Calculations on monoclinic Cs2BaCd2O4 (C2/m) with HSE06 yield a shortest distance between two atoms of 2.100 Å.
Calculations on Ag on the Sn site (Ag_Sn) in chalcopyrite CdSnAs2 (1 in 8) with r2SCAN+SOC (remark: doubtful: it includes the strain energy of another functional's geometry) yield a substitution energy of 2.23 eV.
Calculations on P on the S site (P_S) (next to 1 Pd and 2 Sn) in monoclinic PdSnS4 (C2/m) (1 in 36) with rVV10 (remark: doubtful: the moment doesn't fit the electron count, so bands are partly filled on this k-mesh) yield a net spin moment of the cell of 0.748 μB and a largest spin moment on one atom of 0.165 μB.
With MACE-MPA-0 (machine-learned potential), we obtain for tetragonal AuAg2S2 (I4/mmm) an elastic constant C44 of 1.71 GPa and a Poisson's ratio (Hill average) of 0.392.
With r2SCAN, we obtain for K2NaYCl6 (R-3) (remark: doubtful) a mean electron effective mass of 2.03 m_e.
Calculations on orthorhombic ordered HfAl0.5Ga2.5 (Cmmm) with r2SCAN yield a mean distance from Al to its 12 nearest neighbours of 2.878 Å.
Calculations on the (110) face of tetragonal Ta5VMo4 (P4/mmm) (4.5 Å film) with HSE06 (remark: doubtful) yield a density of states within about 0.2 eV of the Fermi level of 0.845 states/eV per atom.
With PBEsol, we obtain for the (110) face of orthorhombic Cu3BiSe4 (Pmn2_1) (10.4 Å film) a density of states within about 0.2 eV of the Fermi level of 0.666 states/eV per atom.